monoclinic ZnSnO₃(100) surface (C2/m), 6.3 Å film by HSE06@PBE -> E_vac − E_CBM 5.41 eV
rhombohedral BaHfN₂(11-20) surface (R3m), 9.1 Å film by PBEsol -> mean nearest-neighbor separation 2.128 Å, film thickness t from the outermost nuclear positions 8.300 Å, minimum atomic pair distance r_min 1.944 Å
monoclinic In₂Al₃As₄Sb (Cm), neutral native Sb interstitial, 30-atom cell, from the pure elements by PET-OMat-S+D3(BJ) (machine-learned potential) -> E_form 3.13 eV
2H-VTe₂ by rev-vdW-DF2 -> E_f -0.30 eV/atom
Cs2LiIrC6N6 (Fm-3m), K substituting for Cs, 1 in 4 by r²SCAN -> theoretical largest gap near E_F 5.682 eV, theoretical gap between the highest occupied and lowest unoccupied levels 5.682 eV
TiN by LDA (VWN) -> DOS within ~0.2 eV of E_F 0.393 states/eV per atom, mean Fermi speed 7.451 10⁵ m/s
ZrTiNbN3 (I4mm), neutral Nb-on-Ti antisite, under -1% of biaxial strain in the (001) plane, 30-atom cell by PBE -> average outward movement of the atoms coordinating the defect site 0.053 Å, greatest distance moved by any host atom 0.091 Å
orthorhombic Li₃BS₃ (Pnma) by HSE06 -> theoretical largest gap near E_F 4.134 eV, theoretical gap between the highest occupied and lowest unoccupied levels 4.134 eV